Compound, Functional, Remark, Dissociation energy at 0 K [eV]
gas-phase dissociation AsPhCl2⁺ → AsPhCl + Cl⁺, ωB97M-V//ωB97X-D3(BJ), not checked against measurements, 7.11
gas-phase dissociation SnF4(NHMe2)⁺ (in loosely held pieces) → SnF4 + HNMe2⁺, ωB97M-V//ωB97X-D3(BJ), not checked against measurements, 0.36
"IrOCl₃ + Cl⁺ dissociation channel of the isolated, rearranged IrOCl₄⁺ ion", ωB97M-V//ωB97X-D3(BJ), not checked against measurements, 4.25
dissociation of InH₂(NiPr₂)⁻ into InH(NiPr₂) and H⁻ in the gas phase, ωB97M-V//ωB97X-D3(BJ), not checked against measurements, 2.74